Calculated properties

- Cs₂GeCl₅Br (I4mm): PBEsol (remark: doubtful) hole mass (harmonic mean over directions) 1.324 m_e
- Au2Al2SeS3 (C2), on the lattice of Ag2Al2SeS3: PBEsol+D3 hole mass (harmonic mean over directions) 0.622 m_e
- C₃H₃BrN₂S₃ (P2₁/m): r2SCAN+D3(BJ) hole mass (harmonic mean over directions) 2.567 m_e
- HgMg₃S₃Te (R3m): mTASK hole mass (harmonic mean over directions) 0.351 m_e
- Rb2GeH5F (I4mm): r²SCAN hole mass (harmonic mean over directions) 1.278 m_e, shear modulus (Hill average) 9.31 GPa, Young's modulus (Hill average) 23.95 GPa, elastic constant C11 36.23 GPa, elastic constant C12 12.61 GPa
- BaCaRuInO₆ (F4̄3m): PBEsol (remark: not the ground state; doubtful: the gap is so narrow that the bands may be inverted) hole mass (harmonic mean over directions) 1.783 m_e
- YLu2TaO7 (Cmcm), +0.75% biaxial strain in the (001) plane: r²SCAN hole mass (harmonic mean over directions) 1.601 m_e, energy relative to the unstrained cell 1.164 meV/atom, mean in-plane stress, positive in tension 2.476 GPa
- LaIrH6 (R-3m): PBEsol hole mass (harmonic mean over directions) 0.424 m_e, shear modulus (Hill average) 48.86 GPa, Young's modulus (Hill average) 120.4 GPa, elastic constant C11 156.3 GPa, elastic constant C12 40.94 GPa, elastic constant C13 41.94 GPa
- Cd₂Zr₃O₈ (C2/m), +1.5% equibiaxial strain in (010), other strain components zero: PBEsol (remark: doubtful) hole mass (harmonic mean over directions) 1.823 m_e
- CS₁₄ (R3̄m), under an applied pressure of 0.5 GPa: TASK hole mass (harmonic mean over directions) 2.162 m_e
- Ca₄Zr₃O₁₀ (I4/mmm): PBEsol hole mass (harmonic mean over directions) 1.382 m_e, median energy of the optical transitions 7.337 eV
- CaCdPH (P63mc), -2% biaxial strain in the (0001) plane: LDA hole mass (harmonic mean over directions) 0.457 m_e